DFT results

Task: estimate the r2SCAN result for In2O3 (indium oxide) [R3m].
Answer: electron density of states mass 0.18 m_e, effective density of conduction states at 300 K 1.9e+18 per cm³, distance to the next conduction band 4.02 eV, hole mass 2.5 m_e, hole density of states mass 10 m_e and effective density of valence states at 300 K 7.9e+20 per cm³

Q: What does r2SCAN+rVV10 give for NiPd2Se6 [C2/m]?
A: The mean Bader charge (Ni) is 0.51 e, the mean Bader charge (Pd) is 0.31 e and the mean Bader charge (Se) is -0.19 e.

Task: estimate the r2SCAN result for NbPt6Sn [P4/mmm].
Answer: elastic constant (C11) 333 GPa, elastic constant (C12) 190 GPa, elastic constant (C13) 185 GPa, elastic constant (C33) 314 GPa, elastic constant (C44) 57.4 GPa and elastic constant (C66) 99.4 GPa

Q: What does r2SCAN+rVV10 give for K2Cr2TiTe6 (potassium chromium titanium telluride) [C2/m]?
A: The quadrupole coupling size (Cr) is 0.977 MHz, the highest NQR line (Cr) is 0.514 MHz, the field gradient Vzz (Ti) is 0.25 ×10²¹ V/m², the field gradient's asymmetry (Ti) is 0.76, the quadrupole coupling size (Ti) is 1.50 MHz and the highest NQR line (Ti) is 0.301 MHz.

Task: estimate the r2SCAN result for KAmNb4O12 [Amm2].
Answer: hole mass (along b) 3.1 m_e, hole mass (along c) 3.5 m_e and hole mass (along a) 23 m_e

Task: estimate the r2SCAN result for PrMn4Al8 intermetallic [I4/mmm].
Answer: electrons per atom (filled shells, Pr 5d) 2.6, band centre from the Fermi level (filled shells, Pr 5d) -2.51 eV, electrons per atom (filled shells, Mn 3d) 5.8, band centre from the Fermi level (filled shells, Mn 3d) -2.45 eV, electrons per atom (filled shells, Al 3p) 2.3 and band centre from the Fermi level (filled shells, Al 3p) -3.54 eV

Q: What does r2SCAN give for Ba2YO4 (barium yttrium oxide) [I4/mmm]?
A: The absorption of a small sphere in water (400 to 700 nm) is 11 μm²/μm³ and the absorption of a small sphere in water (700 to 1350 nm) is 7.6 μm²/μm³.

Task: estimate the r2SCAN result for CaMgPd2Ga2 [P-3m1].
Answer: colour CIELAB (L*) 90, colour CIELAB (a*) -8, colour CIELAB (b*) 26 and colour CIELAB (C*) 27

Task: estimate the r2SCAN result for La2MgRh3P4 (lanthanum magnesium rhodium phosphide) [P-4m2].
Answer: mean interband ε2 from 800 to 2500 nm 22

Q: What does r2SCAN give for Mg14NbBi intermetallic [P-6m2]?
A: The sizes of spin moments (with spin-orbit coupling, Nb) is 1.27 μB.

Q: What does r2SCAN give for BaYb2Si3O10 [P21/m]?
A: The gap slope with pressure is 11.2 meV/GPa, the theoretical gap slope with log volume is -1.17 eV, the theoretical least direct gap slope with log volume is -1.25 eV, the log moment slope with log volume is -0.02 and the hydrostatic bulk modulus is 104 GPa.

Q: What does r2SCAN give for Ca2Au15Sn2 intermetallic [R-3m]?
A: The states at the Fermi level per eV per atom of its element (Ca 3d) is 0.28, the states at the Fermi level per eV per atom of its element (Au 5d) is 0.097, the states at the Fermi level per eV per atom of its element (Sn 5s) is 0.041 and the states at the Fermi level per eV per atom of its element (Sn 5p) is 0.65.